At the r2SCAN meta-GGA level, tetragonal CaCuGa2Pt [P4/nmm, #129] shows a σ_abs/V for a small spherical nanoparticle in water at λ = 400–700 nm of 25 μm²/μm³ and a σ_abs/V for a small spherical nanoparticle in water at λ = 700–1350 nm of 3.8 μm²/μm³.
According to r2SCAN meta-GGA, orthorhombic N4Y3Zr [Cmmm, #65] has a σ_abs/V for a small spherical nanoparticle in water at λ = 400–700 nm of 4.8 μm²/μm³ and a σ_abs/V for a small spherical nanoparticle in water at λ = 700–1350 nm of 33 μm²/μm³.
At the r2SCAN meta-GGA level, monoclinic GePSc4Se2 [P2/m, #10] shows a σ_abs/V for a small spherical nanoparticle in water at λ = 400–700 nm of 15 μm²/μm³ and a σ_abs/V for a small spherical nanoparticle in water at λ = 700–1350 nm of 6.6 μm²/μm³.
At the r2SCAN meta-GGA level, orthorhombic MnPtRuV [Pmmm, #47] shows a σ_abs/V for a small spherical nanoparticle in water at λ = 400–700 nm of 8.0 μm²/μm³ and a σ_abs/V for a small spherical nanoparticle in water at λ = 700–1350 nm of 3.7 μm²/μm³.
At the r2SCAN meta-GGA level, tetragonal Co2Ge2Sm [I4/mmm, #139] shows a σ_abs/V for a small spherical nanoparticle in water at λ = 400–700 nm of 17 μm²/μm³ and a σ_abs/V for a small spherical nanoparticle in water at λ = 700–1350 nm of 8.1 μm²/μm³.
At the r2SCAN meta-GGA level, NbB2 [I41/amd] shows a σ_abs/V for a small spherical nanoparticle in water at λ = 400–700 nm of 23 μm²/μm³ and a σ_abs/V for a small spherical nanoparticle in water at λ = 700–1350 nm of 2.1 μm²/μm³.
At the r2SCAN meta-GGA level, orthorhombic BaIn2 [Imma, #74] shows a σ_abs/V for a small spherical nanoparticle in water at λ = 400–700 nm of 12 μm²/μm³ and a σ_abs/V for a small spherical nanoparticle in water at λ = 700–1350 nm of 3.5 μm²/μm³.
According to r2SCAN meta-GGA, orthorhombic SiZr3 [Pnma, #62] has a σ_abs/V for a small spherical nanoparticle in water at λ = 400–700 nm of 15 μm²/μm³ and a σ_abs/V for a small spherical nanoparticle in water at λ = 700–1350 nm of 4.9 μm²/μm³.
According to r²SCAN+rVV10, rhombohedral BaHf4S8 [R-3m, #166] has a σ_abs/V for a small spherical nanoparticle in water at λ = 400–700 nm of 3.5 μm²/μm³ and a σ_abs/V for a small spherical nanoparticle in water at λ = 700–1350 nm of 17 μm²/μm³.
At the r2SCAN meta-GGA level, tetragonal Al2CoNi [P4/mmm, #123] shows a σ_abs/V for a small spherical nanoparticle in water at λ = 400–700 nm of 20 μm²/μm³ and a σ_abs/V for a small spherical nanoparticle in water at λ = 700–1350 nm of 9.8 μm²/μm³.
At the r2SCAN meta-GGA level, tetragonal AgCu3 [P4/mmm, #123] shows a σ_abs/V for a small spherical nanoparticle in water at λ = 400–700 nm of 30 μm²/μm³ and a σ_abs/V for a small spherical nanoparticle in water at λ = 700–1350 nm of 0.94 μm²/μm³.
At the r2SCAN meta-GGA level, hexagonal AsLuPt [P63/mmc, #194] shows a σ_abs/V for a small spherical nanoparticle in water at λ = 400–700 nm of 16 μm²/μm³ and a σ_abs/V for a small spherical nanoparticle in water at λ = 700–1350 nm of 6.3 μm²/μm³.
According to r2SCAN meta-GGA, tetragonal Cu2SnTi [P4/mmm, #123] has a σ_abs/V for a small spherical nanoparticle in water at λ = 400–700 nm of 13 μm²/μm³ and a σ_abs/V for a small spherical nanoparticle in water at λ = 700–1350 nm of 6.6 μm²/μm³.
According to r2SCAN meta-GGA, orthorhombic In4LaRu [Pmma, #51] has a σ_abs/V for a small spherical nanoparticle in water at λ = 400–700 nm of 13 μm²/μm³ and a σ_abs/V for a small spherical nanoparticle in water at λ = 700–1350 nm of 3.8 μm²/μm³.
At the r2SCAN meta-GGA level, monoclinic Mo10Ta [C2/m, #12] shows a σ_abs/V for a small spherical nanoparticle in water at λ = 400–700 nm of 9.3 μm²/μm³ and a σ_abs/V for a small spherical nanoparticle in water at λ = 700–1350 nm of 4.1 μm²/μm³.
At the r2SCAN meta-GGA level, orthorhombic Mo5ScW6 [Immm, #71] shows a σ_abs/V for a small spherical nanoparticle in water at λ = 400–700 nm of 11 μm²/μm³ and a σ_abs/V for a small spherical nanoparticle in water at λ = 700–1350 nm of 3.9 μm²/μm³.
At the r2SCAN meta-GGA level, trigonal NbO6SrTe [P-31c, #163] shows a σ_abs/V for a small spherical nanoparticle in water at λ = 400–700 nm of 12 μm²/μm³ and a σ_abs/V for a small spherical nanoparticle in water at λ = 700–1350 nm of 1.4 μm²/μm³.
At the r2SCAN meta-GGA level, kagome FeSn [P6/mmm, #191] shows a σ_abs/V for a small spherical nanoparticle in water at λ = 400–700 nm of 21 μm²/μm³ and a σ_abs/V for a small spherical nanoparticle in water at λ = 700–1350 nm of 5.7 μm²/μm³.
According to r2SCAN meta-GGA, Ti2CrPtN [P4/mmm] has a σ_abs/V for a small spherical nanoparticle in water at λ = 400–700 nm of 12 μm²/μm³ and a σ_abs/V for a small spherical nanoparticle in water at λ = 700–1350 nm of 5.1 μm²/μm³.
At the r2SCAN meta-GGA level, cubic Sn3Y4 [I-43d, #220] shows a σ_abs/V for a small spherical nanoparticle in water at λ = 400–700 nm of 17 μm²/μm³ and a σ_abs/V for a small spherical nanoparticle in water at λ = 700–1350 nm of 5.3 μm²/μm³.
According to r2SCAN meta-GGA, trigonal AcGe2LiPt2 [P-3m1, #164] has a σ_abs/V for a small spherical nanoparticle in water at λ = 400–700 nm of 25 μm²/μm³ and a σ_abs/V for a small spherical nanoparticle in water at λ = 700–1350 nm of 5.9 μm²/μm³.
According to r2SCAN meta-GGA, tetragonal Co2Nb2Pt [P4/mbm, #127] has a σ_abs/V for a small spherical nanoparticle in water at λ = 400–700 nm of 7.6 μm²/μm³ and a σ_abs/V for a small spherical nanoparticle in water at λ = 700–1350 nm of 3.6 μm²/μm³.
At the r2SCAN meta-GGA level, tetragonal CoTiZr4 [P4/mcc, #124] shows a σ_abs/V for a small spherical nanoparticle in water at λ = 400–700 nm of 14 μm²/μm³ and a σ_abs/V for a small spherical nanoparticle in water at λ = 700–1350 nm of 3.9 μm²/μm³.
At the r²SCAN+U level, Cu3CdFe4O12 [Im-3] shows a σ_abs/V for a small spherical nanoparticle in water at λ = 400–700 nm of 14 μm²/μm³ and a σ_abs/V for a small spherical nanoparticle in water at λ = 700–1350 nm of 7.1 μm²/μm³.
At the r²SCAN+rVV10 level, NdTe3 [Cmcm] shows a σ_abs/V for a small spherical nanoparticle in water at λ = 400–700 nm of 23 μm²/μm³ and a σ_abs/V for a small spherical nanoparticle in water at λ = 700–1350 nm of 2.0 μm²/μm³.
According to r2SCAN meta-GGA, Sc3Ag2Ga4 [C2/m] has a σ_abs/V for a small spherical nanoparticle in water at λ = 400–700 nm of 15 μm²/μm³ and a σ_abs/V for a small spherical nanoparticle in water at λ = 700–1350 nm of 4.8 μm²/μm³.
According to r2SCAN meta-GGA, tetragonal CoGeMn [P4/nmm, #129] has a σ_abs/V for a small spherical nanoparticle in water at λ = 400–700 nm of 14 μm²/μm³ and a σ_abs/V for a small spherical nanoparticle in water at λ = 700–1350 nm of 3.7 μm²/μm³.
At the r2SCAN meta-GGA level, cubic CuMg2Pt [Fm-3m, #225] shows a σ_abs/V for a small spherical nanoparticle in water at λ = 400–700 nm of 21 μm²/μm³ and a σ_abs/V for a small spherical nanoparticle in water at λ = 700–1350 nm of 1.9 μm²/μm³.
At the r2SCAN meta-GGA level, orthorhombic Ag5In7Sr [Imm2, #44] shows a σ_abs/V for a small spherical nanoparticle in water at λ = 400–700 nm of 11 μm²/μm³ and a σ_abs/V for a small spherical nanoparticle in water at λ = 700–1350 nm of 2.5 μm²/μm³.
At the r2SCAN meta-GGA level, Au5Sb3 [P4/mmm] shows a σ_abs/V for a small spherical nanoparticle in water at λ = 400–700 nm of 11 μm²/μm³ and a σ_abs/V for a small spherical nanoparticle in water at λ = 700–1350 nm of 1.9 μm²/μm³.
According to r2SCAN meta-GGA, cubic Ho3Os4Si13 [Pm-3n, #223] has a σ_abs/V for a small spherical nanoparticle in water at λ = 400–700 nm of 8.9 μm²/μm³ and a σ_abs/V for a small spherical nanoparticle in water at λ = 700–1350 nm of 4.2 μm²/μm³.
At the r2SCAN meta-GGA level, tetragonal Ag2Al2Y [I4/mmm, #139] shows a σ_abs/V for a small spherical nanoparticle in water at λ = 400–700 nm of 27 μm²/μm³ and a σ_abs/V for a small spherical nanoparticle in water at λ = 700–1350 nm of 4.8 μm²/μm³.